We ran DFT-r2SCAN on Ni8Zn (I4/mmm) and found that its shear modulus G is 96 GPa and its Young modulus is 249 GPa.